Simulation summary

crystal	case	theory	remark	valence band edge of PtSe2 relative to the vacuum below the polar layer [eV]	conduction band edge of PtSe2 relative to the vacuum below the polar layer [eV]
ML PtSe2 atop polar ML CuBiP2S6	√3×√3 on 1×1, 30° twist, polar layer lattice-matched by strain, its polarization P directed toward PtSe2, contact at its Cu-side surface	r2SCAN+rVV10	not checked against measurements	-6.133	-4.638